First-principles data

We ran hybrid DFT (HSE06) on the point defect Ge(Al) in tetragonal ordered In0.25Ga0.25Al0.5P [I-42m, no. 121] (1 out of 16) and found that its substitution energy is 2.55 eV. When a (10-11) slab of rhombohedral IrPt [R-3m, no. 166] (9.5 Å thin film) is calculated with DFT (r2SCAN), the density of states within about 0.2 eV of the Fermi level is 1.350 states/eV per atom. We ran hybrid DFT (HSE06) on a (110) slab of monoclinic Sr2SiO4 [P2_1/m, no. 11] (7.7 Å thin film) and found that its calculated smallest direct gap is 3.777 eV. When a (101) slab of tetragonal Hf5PtZn4 [P4/mmm, no. 123] (9.7 Å thin film) is calculated with DFT (r2SCAN), the density of states within about 0.2 eV of the Fermi level is 0.753 states/eV per atom. When tetragonal InBi3Te4 [I4/mmm, no. 139] is calculated with SevenNet-l3i5 (machine-learned potential), the shear modulus (Hill average) is 10.66 GPa, the Young's modulus (Hill average) is 29.42 GPa, the elastic constant C11 is 81.09 GPa, the elastic constant C12 is 24.58 GPa, the elastic constant C13 is 20.66 GPa and the elastic constant C33 is 75.16 GPa. We ran DFT (r2SCAN) on the point defect Ge(Ga) (4-fold site) in orthorhombic SrFeGa4 [Pmma, no. 51] (1 out of 16) (remark: doubtful: a label or description may not fit the structure that was computed) and found that its substitution energy is 0.26 eV. We ran hybrid DFT (HSE06) on a (10-10) slab of rhombohedral Rb2CdSnCl6 [R-3, no. 148] (4.4 Å thin film) and found that its surface energy is 0.06 J/m2. When a (110) slab of tetragonal ordered Cd0.5Hg0.5S [I-42d, no. 122] (6.2 Å thin film) is calculated with TASK, the electron affinity is 3.63 eV. We ran DFT-PBEsol on the (110) surface of TaRuCoGa [F-43m] (6.4 Å film) and found that its surface energy is 2.24 J/m2. When Zn substituting for Co in SrCo2Al9 [P6/mmm] (1 in 4) is calculated with DFT (r2SCAN), the lattice constant a is 7.901 Å, the lattice constant c is 3.943 Å, the mean distance from the doped site to its 9 nearest neighbours is 2.551 Å and the change in volume per atom is 2.432 %. When a (110) slab of triclinic Pb7S2Se2Te3 [P-1, no. 2] (8.5 Å thin film) is calculated with HISS+SOC (remark: doubtful: it includes the strain energy of another functional's geometry), the surface energy is 0.23 J/m2. When a (010) slab of monoclinic TiTaO4 [P2/c, no. 13] (11.3 Å thin film) is calculated with hybrid DFT (HSE06), the electron affinity is 3.56 eV.